With PET-MAD-S 1.6+D3(BJ) (machine-learned potential), we obtain for NaAlP2Se3S3 in P1 an enthalpy of formation of -0.72 eV/atom.